F diffusion along the Σ5 (310)[001] symmetric tilt grain boundary in bcc W; RPBE (remark: the same calculation in r2SCAN missed its lab check); relative stability of substitutional F (energy above the lowest-energy F state there) 0.24 eV; E(F_i) − E(most stable F state there) 0.00 eV
iridium dioxide (IrO$_{2}$) (P4$_{2}$/mnm), Co$_\text{O}$; r²SCAN; Co Bader charge 0.81 e; atomic magnetic moment of cobalt 2.01 μB; V$_{rel}$ 6.3 Å3; shortest Co-O interatomic distance 1.99 Å; shortest Co-Ir interatomic distance 2.27 Å
thermal ALD of MoSi2 on Mo/Si-terminated tetragonal MoSi2(110) from Mo(N(CH3)2)4, then Si3H8, doses: 10 Pa for 2 s then 100 Pa for 10 s, with 5 s purges; a mean-field microkinetic model on optB88-vdW//rev-vdW-DF2 (worse than guessing on published processes) (remark: this model missed its lab check; growth from the precursor alone may be false; the model has no sink for the precursor's carbon, so any that stays limits growth; saturation is unsure, as dense layers rebuild the surface; no growth of MoSi2, with solid SiC favoured; that may be false, as this functional puts deposition too far uphill); net Mo atom uptake per ALD cycle at 100 °C 0.00 atoms/nm²; net Si atom uptake per ALD cycle at 100 °C 0.00 atoms/nm²
nickel (Ni) (Fm$\bar{3}$m), freestanding 0.73-nm-thick (110)-oriented thin film, 6-atomic-layer-thick film; r2SCAN on rescaled PBEsol geometries (remark: not checked against measurements); excess energy with respect to bulk at 0 K 0.443 eV/atom; excess energy per unit nominal surface area at 0 K 2.49 J m-2
vapor-phase conversion of RhCl(CO) into RhH(SH)Cl(CO) via H$_{2}$S oxidative addition; transition-state theory with Eckart tunneling on PBE0-D3(BJ)//ωB97X-D3(BJ) (remark: the same calculation in ωB97M-V missed its lab check on rates; in ωB97M-V at 300 °C it's limited by collisions, so only an upper bound; needs a change of spin, so may be far slower; another path, which needs no crossing of spins, may set the rate; overstated, as the saddle lies below the reactants; may be far slower at low pressure); log10 of the singlet-channel high-pressure limiting rate coefficient in cm³ molecule⁻¹ s⁻¹ at 100 °C -9.4; log10 of the singlet-channel high-pressure limiting rate coefficient in cm³ molecule⁻¹ s⁻¹ at 200 °C -9.3; log10 of the singlet-channel high-pressure limiting rate coefficient in cm³ molecule⁻¹ s⁻¹ at 300 °C -9.3; log10 of the singlet-channel high-pressure limiting rate coefficient in cm³ molecule⁻¹ s⁻¹ at 400 °C -9.3
Ru (P63/mmc), interstitial C next to a vacancy of Ru; RPBE + defect scattering theory; orientationally averaged specific residual resistivity (dilute limit) 8.45 μΩ cm per at.%
amorphous ZrO$_{2}$ film on amorphous Al$_{2}$O$_{3}$, O atom (bonded to 3 Al at 1.72 to 1.88 Å; 1.8 Å from the defect's centre; 3.2 Å into the amorphous Al2O3 from the interface) at an O vacancy (charge +2; 2.0 Å into the amorphous Al2O3 from the interface) in a stack; r2SCAN ΔSCF on HSE06 geometries (remark: atoms' shifts narrowly missed their lab check; one small model of the interface; includes a wider rearrangement of the stack); defect-induced shift in the O 1s binding energy of the same atom 0.96 eV
amorphous In-Zn oxide (In:Zn = 1:3), O atom (bonded to 4 Zn; 3.81 Å from the defect) at an O vacancy holding two H (charge 0; as two H on metals; the missing O was bonded to 1 In and 3 Zn; nearest metals In at 2.0 Å, Zn at 2.1 Å, Zn at 2.1 Å, Zn at 2.3 Å and In at 3.3 Å); r²SCAN (remark: such values missed their lab check; a learned potential made the glass); oxygen-17 quadrupolar coupling C_Q 1.60 MHz; EFG asymmetry parameter η 0.29